Calculated properties

transition-state theory on optB88-vdW//r2SCAN+rVV10 run on amorphous Si3N4 film surface with NH2 and NH site densities of 4.3 and 4.3 nm⁻², respectively, reaction N-H* + HfCl4 → N-HfCl3* + HCl at a full inhibitor layer of 1,2-ethanedithiol (bound by ethanedithiol + NH2* → C2H5S2* + NH3; 3.4 per nm²), A = 1.16 nm², P = 10 Pa (remark: not checked against measurements; from a constrained structure, not a true saddle; its edge-sharing tetrahedra may be unusually reactive; one patch of a glass that a learned potential made; the reference layer relaxed to a lower form; the slab has a lower form; with estimated vibrations) finished: lg(k/s⁻¹) for the reaction starting from the adsorbed state, 250 °C = -6.3
LDA on rescaled PBEsol geometries run on NiSi2, (021) surface, fluorite structure, unreconstructed, terrace ending in a whole Si-Ni-Si layer, vicinal to (111), second lowest-energy edge termination in PBEsol at midway chemical potentials, whose least coordinated atom is Ni with 4 neighbours, with 1 fewer Si atom per period than the crystal and its terraces would have (remark: not checked against measurements) finished: WF = 4.71 eV
RPBE on r2SCAN geometries run on hexagonal Re [P6_3/mmc], γ-line for a rigid shift of 1/3[1-100] on the (0001) plane (remark: not checked against measurements) finished: unstable stacking fault energy γ_usf with relaxation only normal to the slip plane = 660 mJ/m², γ-surface energy at the full slip vector, atoms relaxed only perpendicular to the slip plane = 200 mJ/m²
scalar-relativistic Hartree-Fock run on Ar–Ar pair (neutral atoms, isolated), head-on impact, CM-frame energies, lowest electronic state obtained (remark: the same calculation in r2SCAN missed its lab check on noble gases' repulsion below 80 eV) finished: minimum interatomic separation R_min in a collision at 1 eV = 2.496 angstrom, minimum interatomic separation R_min in a collision at 3 eV = 2.167 angstrom, minimum interatomic separation R_min in a collision at 10 eV = 1.788 angstrom, minimum interatomic separation R_min in a collision at 30 eV = 1.391 angstrom, minimum interatomic separation R_min in a collision at 100 eV = 0.997 angstrom, minimum interatomic separation R_min in a collision at 300 eV = 0.721 angstrom
PBEsol (partly with r2SCAN force constants) + T-matrix run on ZnInGaO4 [R3m], Au on Ga's site, ordered model, neutral (remark: not checked against measurements; the real, disordered material conducts heat much less well) finished: resonant frequency of phonon–defect scattering = 1.4 THz
r2SCAN ΔSCF on r2SCAN+rVV10 geometries run on adsorbate-free Mo(110), S atom (bonded to 4 Mo of the surface) of reacted COS (split into CO (on Mo) and S (on Mo)), adsorption density 0.89 nm⁻² (remark: not checked against measurements; other products may be lower) finished: S 2p3/2 XPS chemical shift referenced to S bonded to C in the free COS molecule after addition of the adsorbate-free surface's work function = -4.45 eV, initial-state component of the S 2p3/2 binding energy shift with respect to S bound to C in gaseous COS, vacuum-referenced by adding the adsorbate-free surface's work function = -0.29 eV, S 2p3/2 BE shift due to final-state effects, referenced to S bound to C in COS vapor (WF of the adsorbate-free surface added to the BE) = -4.16 eV
r2SCAN+rVV10 run on CO-adsorbed hydroxylated m-ZrO2 (-111) surface, 4.5 bridging OH groups/nm², molecularly adsorbed at 0.75 per nm² finished: Q_Bader(adsorbate), net = -0.01 e, adsorbate-induced shift of the vacuum level = -0.08 eV
PBEsol on r2SCAN geometries run on Ti2AlC [P63/mmc], Mo on Al's site (remark: not checked against measurements) finished: Mo impurity formation energy, referenced to bulk Mo and bulk Al = 2.12 eV
LAK on r2SCAN geometries run on amorphous-phase Ga2O3, O atom (bonded to 3 Ga; 3.78 Å from the defect) at interstitial H (charge +1; as a hydroxyl; nearest metals Ga at 2.4 Å, Ga at 2.5 Å, Ga at 3.0 Å, Ga at 3.3 Å and Ga at 3.4 Å) (remark: such values missed their lab check; a learned potential made the glass) finished: C_Q(¹⁷O) = 4.12 MHz
HSE06 ΔSCF on r2SCAN+rVV10 geometries run on amorphous Al2O3 with a surface OH density of 7.2 nm⁻², surface Al atom (bonded to 5 O, and to F of the adsorbate; 2.1 Å below the adsorbate-free surface's top heavy atom) beside intact adsorbed CH2F2, adsorption density 0.90 nm⁻² (remark: its lab check passed, but had no case like this; one small patch, and a learned potential made the glass; the surface is metastable, as it has a lower form) finished: ΔBE(Al 2p3/2) vs. the substrate peak = 0.93 eV
r2SCAN run on amorphous In-Ga-O with In:Ga = 1:2, In atom (bonded to 5 O; to 6 O without the defect; 2.97 Å from the defect) at interstitial H (charge -1; as H on metal; nearest metals Ga at 1.5 Å, In at 3.0 Å, In at 3.0 Å, Ga at 3.1 Å and Ga at 3.2 Å) (remark: such values missed their lab check, which had only other elements; a learned potential made the glass; usually not the lowest form at this charge) finished: QCC C_Q for In-115 = -305 MHz, electric field gradient asymmetry parameter = 0.47
r2SCAN on HSE06 geometries run on rutile O2Ti [P4_2/mnm], F_O center, charge 0, spin 1/2, about Cs symmetry, nucleus: Ti with 6 O at 1.88 to 2.01 Å, 2.84 Å from the atom with the most spin (remark: hardly checked against measurements for such a metal; the orbital term is left out, and may be large; in a test radical the isotropic part was over 25% off the all-electron value) finished: ⁴⁷Ti anisotropic hyperfine coupling b (A∥ = a + 2b) = -2.19 MHz
HSE06 run on primitive tetragonal B4LuRh4, crystal structure from r2SCAN finished: resistivity–mean free path product for transport along a, constant-λ approximation = 13.5 ×10⁻¹⁶ Ω m², (ρ₀λ)_c, constant mean free path = 15.3 ×10⁻¹⁶ Ω m², product of bulk resistivity and electron mean free path ρ_0λ (constant λ, conductivity averaged over directions) = 14.1 ×10⁻¹⁶ Ω m²
PBEsol run on the Lu vacancy on Al/Lu-terminated L12 Al3Lu(100), ideal cut, lowest-energy termination (remark: not checked against measurements) finished: effective energy of formation at 300 °C with respect to the bulk stoichiometric crystal = 0.59 eV
r2SCAN with semicore states run on amorphous In-Ga oxide (In:Ga = 1:1), In atom (bonded to 6 O at 2.04 to 2.40 Å), defect-free, quenched sample 2 (remark: such values missed their lab check, which had only other elements; a learned potential made the glass) finished: QCC C_Q for In-115 = -373 MHz
r2SCAN+rVV10//rev-vdW-DF2 run on PO_ads → O_ads + P_ads on RhAl(110), Al/Rh-terminated (remark: not checked against measurements) finished: reaction energy for separately adsorbed reactants and products = -0.12 eV
HSE06 ΔSCF on r2SCAN geometries run on Ge, (N_Ge–H_i) defect complex, at the measured lattice, charge 0, atom: Ge with 3 Ge at 2.42 to 2.43 Å and 1 N at 3.10 Å, 2.0 Å from the defect (remark: such values missed their lab check; one k-point can split like atoms by about 0.3 eV) finished: change in germanium 2p binding energy from its perfect-crystal value = -0.92 eV
a collision-limit estimate on r2SCAN-D4//PBE0-D3(BJ) run on gas-phase reaction AlCpCl2 → AlCpCl + Cl (remark: not checked against measurements) finished: log10 of an upper bound on the high-pressure rate constant in s⁻¹ at 200 °C = -34.2, log10 of an upper bound on the high-pressure rate constant in s⁻¹ at 300 °C = -25.3, log10 of an upper bound on the high-pressure rate constant in s⁻¹ at 400 °C = -19.1
PBEsol on r2SCAN geometries run on an extra Cu atom in amorphous HfO2, charge 0, mean over cells (remark: not checked against measurements; a learned potential made the glass; charge or spin leaves the guest in some cells; a lower path may be missing; a saddle is unconfirmed; an electronic state is unsure) finished: migration barrier over 10 Å from the lowest-energy site = 1.72 eV
r2SCAN+rVV10 run on tetragonal HfO2 (P42/nmc), at its own relaxed lattice constants (remark: not checked against measurements) finished: VRH bulk modulus = 210 GPa, isotropic aggregate shear modulus, (G_V + G_R)/2 = 74 GPa
LDA run on terbium-doped Hf0.5Zr0.5O2, monoclinic P21/c polymorph, 12.5% cation-site substitution, 3.12% of O sites vacant as compensation, fully relaxed, single Hf14Zr14Tb4O62 SQS (remark: not checked against measurements) finished: smallest of the three pseudocubic lattice parameters = 5.120 angstrom, length of the middle pseudocubic axis = 5.178 angstrom, longest edge of the pseudocubic cell = 5.263 angstrom
HSE06 run on Al2O3/cation-terminated In0.5Ga0.5As(001), Ga atom (bonded to 3 As at 2.39 to 2.42 Å; 3.1 Å from the defect's centre; 6.1 Å into the In0.5Ga0.5As from the interface) at an As vacancy (charge +1; 7.9 Å into the In0.5Ga0.5As from the interface) in a stack (remark: one small model of the interface; the alloy is an ordered stand-in) finished: q_Ga (IAO, ground state) = 0.22 e
r2SCAN+rVV10 run on MoS2 (2H, freestanding monolayer, 2% biaxial tension) with O in place of one S atom (remark: a lower bound, as the guest's own compounds aren't counted; not checked against measurements) finished: E_form of the neutral defect, Mo-rich, O reference: O2 gas = -2.44 eV, E_form of the neutral defect, S-rich, O reference: O2 gas = -1.07 eV
r2SCAN with semicore states run on amorphous phase of In-Ga-Zn-O with 4:2:3 cation stoichiometry, O atom (bonded to 1 Ga and 2 Zn at 1.83 to 2.00 Å), quenched sample no. 5, free of defects (remark: such values missed their lab check; a learned potential made the glass) finished: C_Q(¹⁷O) = 4.22 MHz